We ran DFT-r2SCAN on the (11-20) facet of ZrSiC2 [R3m, No. 160] (6.6 Å thin film) and found that its ionization energy is 3.61 eV.

We ran DFT-PBEsol on a (110) film of PtAgCuZn (about 9 Å thick (on the ordered crystal's own axes), with Cd for the outermost Ag) (remark: doubtful) and found that its density of states within about 0.2 eV of the Fermi energy is 0.408 states/eV per atom.

We ran MACE-MPA-0+D3(BJ) (machine-learned potential) on SnZn2Cd2GeO8 [Pmm2, No. 25] and found that its bulk modulus B_0 is 140 GPa.

When GaInSSe [P63mc, No. 186] is calculated with MACE-MPA-0+D3(BJ) (machine-learned potential), the V/N is 26.1 Å³/atom.

We ran GFN1-xTB (tight binding) on ordered Si0.125Ge0.875 [P-43m, No. 215] and found that its V/N is 24.0 Å³/atom.

We ran PET-OMat-S (machine-learned potential) on SnCdSb2 [P3m1, No. 156] and found that its ΔH_f is 0.01 eV atom⁻¹.

We ran DFT-PBE on NiCoPt6Ge4Si4 [Cm, No. 8] and found that its V/N is 15.2 Å³/atom.

We ran DFT-r2SCAN on a neutral N vacancy (site 3 of 3) in GaSc5N6 [P-3m1, No. 164] (pure-element reservoirs, 48-atom supercell) (remark: doubtful) and found that its defect formation energy is 2.62 eV.

When GaAlB2N4 [Cm] is calculated with DFT-PBE, the hole effective mass m_h* harmonically averaged over directions is 0.691 m0.

When a 2D form of GeSb2SeTe3 [R3m, No. 160] (1L) is calculated with rev-vdW-DF2 (remark: doubtful), the electron affinity (EA) is 4.33 eV.

We ran DFT-r2SCAN on a neutral Pt-on-Si antisite defect (next to 6 Ni, 2 Pd and 1 Pt) in Ni3Pd2PtSi3 [Amm2, No. 38] (pure-element reservoirs, 36-atom supercell) (remark: doubtful: it includes the strain energy of another functional's geometry) and found that its defect formation energy is 4.08 eV.

When ordered Mo0.25W0.75O3 [Im-3m, No. 229] is calculated with CHGNet 0.3.0 (machine-learned potential) (remark: doubtful: the cell and its end members may not have kept one structure), the energy of mixing ΔE_mix (reference states: WO3 and MoO3, both in space group Pm-3m) is -4.191 meV atom⁻¹.